Calculated properties

[HSE06 hybrid DFT] bixbyite In2O3 in Ia-3, Mo on In's site next to a vacancy of In, charge +1, spin 1/2, on the In site with 6 O at a mean 2.18 Å and the In site with 6 O at a mean 2.19 Å, about C1 symmetry, nucleus: O with 3 In at 2.16 to 2.30 Å, with the most spin (remark: this charge is never the stable one): principal ¹⁷O hyperfine value (smallest in size) = 83.9 MHz, principal ¹⁷O hyperfine value (middle in size) = 84.5 MHz, principal ¹⁷O hyperfine value (largest in size) = -302 MHz, core-polarization part of the isotropic ¹⁷O hyperfine coupling = 111 MHz
[optB86b-vdW on r²SCAN geometries] niobium disilicide in P6₂22, vacancy-mediated migration of Au, Si sublattice, paired with V_Si, rich limits at the elemental references or the onset of spontaneous vacancy formation, other compounds not considered (remark: the same calculation in r2SCAN missed its lab check; diffusion in real samples may be far faster): activation energy of diffusion with equilibrium vacancies (Nb-rich) = 2.25 eV, activation energy of diffusion with equilibrium vacancies (Si-rich) = 3.05 eV
[rev-vdW-DF2] Pt(CH3)3Cp adsorbed on Si-terminated PtSi(011) (axes b < a < c) precovered with 5.7 I per nm², periodic surface cell of 1.58 square nanometres: net Bader charge on the adsorbate = -0.03 e, work function change on adsorption = -0.05 eV, highest harmonic wavenumber of the adsorbate = 3158 cm-1
[HSE06 on r²SCAN+rVV10 geometries] Zn₀.₆₇Mg₀.₃₃O with 4.17% cation-site Sr doping in the layered-hexagonal (h-BN-type) phase, layers held planar, fully relaxed, single Zn₃₀Mg₁₆Sr₂O₄₈ SQS (remark: this method missed its lab check): calculated band gap (counting any defect levels) = 3.18 eV
[r2SCAN meta-GGA] S substituting for Al at the coincidence interface of NiAl(110) with N-terminated wurtzite AlN(000-1), substituting for Al 2.1 Å from the interface plane, one solute atom per 0.93 nm², matched at 8:11 surface cells, rotated by 12.4°, AlN strained by 3.7% and -2.7% (remark: not checked against measurements; an idealized interface, with no sites tried inside the AlN; the solute relaxes over 1 Å off that site): segregation energy from a substitutional site in bulk NiAl (negative if bound) = -1.54 eV
[r2SCAN meta-GGA] amorphous In-Ga-Zn oxide (In:Ga:Zn = 3:1:1), O atom (bonded to 4 In; 2.68 Å from the defect) at an O vacancy holding two H (charge +2; as one H on metal and a hydroxyl; the missing O was bonded to 3 In and 1 Zn; nearest metals In at 2.1 Å, In at 2.2 Å, Zn at 2.7 Å, In at 2.7 Å and Zn at 2.9 Å) (remark: not checked against measurements; a learned potential made the glass; without the cell's charged background, about 0.2 eV higher per unit of positive charge; with the core hole its sign may differ): initial-state O 1s binding-energy shift (relative to its element's mean in the defect-free film) = 0.50 eV, initial-state O 1s binding-energy shift (relative to the same atom without the defect) = 0.21 eV
[ωB97M-V/SMD//B3LYP-D4] Si–O scission in SiF₃–OAl(OH)₃⁻ by HF₂⁻ in aqueous solution (cluster model for Al-bearing silicate), with 3 extra explicit water molecules and 1 M etchant, via an associative route (remark: this method missed its lab check; continuum solvation is poor at so high a charge; includes the metal's uptake of water; the metal may hold too few waters; forms with a further bridge, which can be much lower, were left out): electronic energy of the reactant complex relative to the separated reactants = -52.5 kJ/mol, electronic energy of the first transition state relative to the separated reactants (Si-F forms) = -45.6 kJ/mol, electronic energy of the first intermediate relative to the separated reactants (adduct) = -79.1 kJ/mol, electronic energy of the second transition state relative to the separated reactants (Si-O forms and H transfer) = -52.6 kJ/mol, electronic energy of the second intermediate relative to the separated reactants (adduct) = -97.0 kJ/mol, electronic energy of the third transition state relative to the separated reactants (H transfer) = -68.4 kJ/mol
[r²SCAN on HSE06 geometries] zinc-blende InP in F-43m, In on P's site, charge +1, spin 3/2, about Td symmetry, nucleus: In with 4 In at 2.84 to 2.85 Å, part of the defect and with the most spin (remark: the isotropic part lacks core polarization; in a test radical the isotropic part was over 25% off the all-electron value): isotropic ¹¹⁵In hyperfine coupling a = -271 MHz, axial ¹¹⁵In hyperfine coupling b (A∥ = a + 2b) = 0.00 MHz
[HSE06//r²SCAN+rVV10] a single Mg adatom on monolayer MoTe2 (remark: the same calculation in r2SCAN+rVV10 missed its lab check on barriers): hopping diffusion barrier in the easiest direction = 0.041 eV
[RPBE on rescaled r²SCAN geometries] OsAl in Pm3̄m, free-standing 0.45 nm diameter [111] nanowire, wire stoichiometry Al₃Os₃, 6 atoms in the 1D unit cell, temperature 300 K, axial current flow (remark: not checked against measurements): ballistic conductance = 4.00 G₀, ballistic conductance per cross-sectional area = 1.94 ×10¹⁵ S/m², ratio to the bulk's ballistic conductance per area = 1.44, ratio to the bulk's conductivity (at the same constant relaxation time) = 1.33
[rev-vdW-DF2] SiHCl₃* → SiHCl₂* + Cl* on Ni/Si-terminated NiSi(111) with 8.6 preadsorbed CO per nm², periodic surface cell of 1.16 square nanometres (remark: not checked against measurements; the surface itself rearranges; the layer rearranges into a higher form than its reference, and a lower one may exist): reaction energy (each species adsorbed separately) = -0.09 eV
[PBEsol on HSE06 geometries] 4H-SiC in P63mc, Hg on Si's site, 4H polytype, charge 0, spin 1, on the hexagonal site of Si, about Cs symmetry, nucleus: Hg with 4 C at 2.12 to 2.21 Å, part of the defect, 2.21 Å from the atom with the most spin (remark: the isotropic part lacks core polarization): isotropic ¹⁹⁹Hg hyperfine coupling a = -335 MHz, axial ¹⁹⁹Hg hyperfine coupling b (A∥ = a + 2b) = -78.1 MHz
[harmonic transition-state theory on RPBE//rev-vdW-DF2] reaction H2* → 2 H* on Si-terminated C54-TiSi2(111) precovered with 10.3 Cl per nm², periodic surface cell of 1.36 square nanometres (remark: the layer has a lower arrangement that the search missed; the barrier may be far too high, as the path may not begin at the reactant's lowest pose; the surface itself rearranges; counts from the reactant's rearranged layer; the top may be too high, as its layer is in a higher form than the reactant's; may include a further rebuilding of the surface): log10 of the reaction probability per collision from the gas (300 °C, if the layer doesn't block it) = -7.9
[r2SCAN meta-GGA] amorphous indium gallium oxide with an atomic In:Ga ratio of 1:2, O atom (bonded to 2 In and 1 Ga; to 2 In and 2 Ga without the defect; 2.19 Å from the defect) at an O vacancy (charge +2; the missing O was bonded to 1 In and 2 Ga; nearest metals Ga at 2.0 Å, Ga at 2.1 Å, In at 2.2 Å, Ga at 3.3 Å and Ga at 3.5 Å) (remark: not checked against measurements; a learned potential made the glass; without the cell's charged background, about 0.2 eV higher per unit of positive charge; with the core hole its sign may differ): initial-state O 1s binding-energy shift (relative to its element's mean in the defect-free film) = 0.75 eV, initial-state O 1s binding-energy shift (relative to the same atom without the defect) = 0.84 eV
[LC-ωPBE-D3(BJ)/SMD//B3LYP-D4] the aqueous cleavage of the Si-Ge bond of SiH(OH)2-GeH3 (a cluster model of SiGe) by HF2⁻ with NH4⁺, 3 further explicit waters, etchant at 1 mol/L, its parts already together, associative path (remark: this method missed its lab check; the change with temperature is unreliable; ωB97M-V's barriers for Ge and SiGe are far above those from measured etch rates): log10 of the Eyring rate per bond in s⁻¹ (80 °C, 1 mol/L of preassociated etchant) = 1.3
[rev-vdW-DF2] solid BiNi(thd)2(hfac)3, molecular crystal, space group P-1, 2 formula units per primitive cell, an ordered model of a disordered crystal (remark: this method missed its lab check on differences between like compounds; this functional's sublimation energies depend on the pseudopotentials): static sublimation energy (no vibrations) = 192.5 kJ/mol, sublimation enthalpy at 298 K (estimated as the static energy minus 2RT) = 187.5 kJ/mol, energy to separate the crystal into unrelaxed molecules = 207.6 kJ/mol, energy change of a free molecule on relaxing from its shape in the crystal = -15.1 kJ/mol
[r2SCAN meta-GGA] tantalum nitride in P6̄2m, Heᵢ diffusion, at the highest-energy saddle point for 3D diffusion, He coordinated by 2 Ta and 2 N: shortest He-Ta distance = 1.64 Å, shortest He-N distance = 1.65 Å, distance of He from the nearest ideal N site = 1.21 Å, length of He's hop = 3.75 Å
[r2SCAN meta-GGA] amorphous gallium zinc oxide with an atomic Ga:Zn ratio of 2:1, Zn atom (bonded to 6 O; 3.85 Å from the defect) at an O vacancy (charge +2; the missing O was bonded to 3 Ga and 1 Zn; nearest metals Ga at 2.4 Å, Ga at 2.4 Å, Ga at 2.5 Å, Zn at 2.7 Å and Zn at 3.0 Å) (remark: such values missed their lab check; a learned potential made the glass; includes a lasting rearrangement of the glass; the sign means little, as η is near 1): quadrupole coupling C_Q of ⁶⁷Zn = 14.9 MHz, field-gradient asymmetry η = 0.98
[r²SCAN+rVV10] diamond(111), with one H on each top C atom, after adsorbing 6.8 HF per nm², reaction HF(g) → HF(surface, split or whole), 0.88 nm² cell (remark: this method missed its lab check on metals; a rebuilt layer, which a real surface needn't reach): mean reaction energy (from zero up to this coverage) = 0.03 eV, mean reaction energy (from 4.6 per nm² up to this coverage) = -0.51 eV
[PBEsol on r²SCAN geometries] added Ni atom in a-Si:H (H content 10 at.%), Fermi level at the middle of the band gap (remark: not checked against measurements; a learned potential made the glass): most stable charge state = 0.00 e
[r2SCAN meta-GGA] amorphous 3:2:1 indium-gallium-zinc oxide, Ga atom (bonded to 4 O; 3.90 Å from the defect) at interstitial H (charge -1; as H on metal; nearest metals In at 1.8 Å, Ga at 1.9 Å, Ga at 2.3 Å, In at 2.6 Å and Ga at 3.7 Å) (remark: not checked against measurements; a learned potential made the glass; usually not the lowest form at this charge; includes a lasting rearrangement of the glass; without the cell's charged background, about 0.2 eV higher per unit of positive charge; with the core hole its sign may differ): initial-state Ga 1s binding-energy shift (relative to its element's mean in the defect-free film) = 0.03 eV, initial-state Ga 1s binding-energy shift (relative to the same atom without the defect) = 0.11 eV
[DFT-LDA] polar orthorhombic (Pca21) HfO2 with Ba on 6.25% of the cation sites and Ta on 12.5% of the cation sites, stress-free, one quasi-random Hf26Ta4Ba2O64 cell, uniform polarization reversal through the tetragonal structure (remark: not checked against measurements; the tetragonal structure is no minimum here, so the path may pass by others): switching barrier = 51.0 meV per formula unit, energy of the reversed state relative to the start, with the dopants left in place = -14.1 meV per formula unit, spontaneous polarization (half the charge switched along c) = 56.7 μC/cm²
[HSE06-D3(BJ)//r²SCAN+rVV10] NH₂- and H-covered (101̄0) face of AlN (one NH₂ on each topmost aluminum, one H on each topmost nitrogen), etch step *Al + *NH2 + HCl(g) + H2O(g) → *Al-Cl + H2O(g) + NH3(g) (HCl turning NH2 into NH3, with H2O as the proton's relay), lateral cell size: 0.93 nm² (remark: the saddle covers only a later part of the step): calculated gap of the thin slab with its surface states (at the transition state) = 4.89 eV
[a mean-field microkinetic model on RPBE//rev-vdW-DF2 (worse than guessing on published processes)] thermal ALD of WSi₂ on Si-terminated tetragonal WSi₂(112) using W(C₆H₆)₂ and then SiH₂Cl₂, doses: 10 Pa for 2 s then 100 Pa for 10 s, with 5 s purges (remark: this model missed its lab check; the model has no sink for the precursor's carbon, so any that stays limits growth; some by-products' volatility is assumed; saturation is unsure, as dense layers rebuild the surface; no growth of WSi2; that may be false, as this functional puts deposition too far uphill): net Si growth per cycle (400 °C) = 0.0088 atoms/nm², net W growth per cycle (400 °C) = 0.00 atoms/nm²
[RPBE + transition-state theory with a kT/h prefactor] near-interface Ge dangling bond with two Si and one Ge back-bonds at SiO₂ on strain-relaxed Si₀.₅Ge₀.₅(001), 0.5 Å into the Si0.5Ge0.5 from interface 2, total charge 0, reaction: Ge-H + H′2 → Ge-H′ + HH′ (remark: one path at one site in one model; the same calculation in HSE06 missed its lab check): log10 of the zero-point-corrected forward rate per second (at 125 °C) = -11.1, log10 of the zero-point-corrected forward rate per second (at 400 °C) = -1.1, log10 of the zero-point-corrected reverse rate per second (at 125 °C) = -11.0, log10 of the zero-point-corrected reverse rate per second (at 400 °C) = -1.0
[B3LYP-D4/C-PCM] second intermediate in the aqueous cleavage of the Zn-O bond of Zn(OH)(H2O)2-OSn(OH)3 (a cluster model of an oxide of In, Ga, Zn or Sn, such as IGZO or ITO) by H2O2 (keeping its O-O bond), 3 further explicit waters, etchant at 1 mol/L, a path on which the metal first binds the new group; at this point: with the bond whole and a new group other than water on the metal: Zn-O distance (bond to the leaving group) = 2.016 Å
[harmonic transition-state theory on rev-vdW-DF2] reaction Cu(hfac)(cod)* → Cu(cyclo[CH2CH2CHCHCH2CHCHCH])(hfac)* + H* on Al/Cu-terminated θ-CuAl2(101), cod: 1,5-cyclooctadiene, hfac: hexafluoroacetylacetonate (remark: this method missed its lab check on barriers; it probably has a faster way to split; further bonds break past the saddle): log10 of the forward rate constant in s⁻¹ (200 °C) = 1.7, log10 of the forward rate constant in s⁻¹ (300 °C) = 3.7, log10 of the forward rate constant in s⁻¹ (400 °C) = 5.1, log10 of the reaction probability per collision from the gas (300 °C) = 0.0
[TASK on r²SCAN geometries] heavily doped SiGe (F-43m) with 3.12% substitution of Ge by Zn ([Zn] = 7.3×10²⁰ cm⁻³), ordered alloy, periodically repeated neutral dopants, lattice constants fixed at the undoped r2SCAN values, no SOC (remark: not checked against measurements): number of free holes per dopant = 2
[r²SCAN molecular dynamics] Si(110), with one H on each top Si atom, then modified (added HCl: 1.6 per nm²), recoil ejection of Cl from the surface, kick along the outward normal to the Cl atom, which has 1 Cl-Si bond to the surface and is outermost, 1.25 nm² cell at 0 K (remark: not checked against measurements): outward kinetic energy left to the Cl2(SiH) once it has escaped (estimated after a recoil of 4.276 eV) = 0.19 eV, outward kinetic energy left to the Cl2(SiH) once it has escaped (estimated after a recoil of 4.828 eV) = 0.49 eV, outward kinetic energy left to the Cl2(SiH) once it has escaped (estimated after a recoil of 6.154 eV) = 0.78 eV, outward kinetic energy left to the Cl2(SiH) once it has escaped (estimated after a recoil of 6.565 eV) = 0.81 eV
[HSE06 hybrid DFT] CaF2 in Fm-3m, Y on Ca's site next to interstitial F, in its lowest form at each charge (remark: the supercell may bias an open shell's anisotropy; not checked against measurements): slope of the formation energy with tensile biaxial strain in the (001) plane (charge +1, Fermi level at the valence band top, minimum over orientations) = -55 meV/%, slope of the formation energy with tensile biaxial strain in the (001) plane (charge +1, Fermi level at the valence band top, maximum over orientations) = -48 meV/%, slope of the formation energy with tensile strain under uniaxial stress along [110] (charge +1, Fermi level at the valence band top, minimum over orientations) = -28 meV/%, slope of the formation energy with tensile strain under uniaxial stress along [110] (charge +1, Fermi level at the valence band top, maximum over orientations) = 3 meV/%
[HSE06 hybrid DFT] diamond-cubic Ge in Fd-3m, S on Ge's site next to a vacancy of Ge, at the measured lattice, charge +1, spin 1/2, about Cs symmetry, nucleus: Ge with 3 Ge at 2.46 to 2.48 Å, with the most spin (remark: probably depends on the cell's size; sensitive to the k-mesh; rough, as it's sensitive to the k-mesh; the isotropic part lacks core polarization): isotropic ⁷³Ge hyperfine coupling a = -177 MHz, axial ⁷³Ge hyperfine coupling b (A∥ = a + 2b) = -15.3 MHz
[binary-encounter-Bethe (BEB) theory on G0W0 levels//ωB97X-D3(BJ)] gaseous V(OH)4, name: tetrahydroxovanadium (remark: not checked against measurements): peak total electron-impact ionization cross section = 12.0 Å², electron energy at the peak of the ionization cross section = 94 eV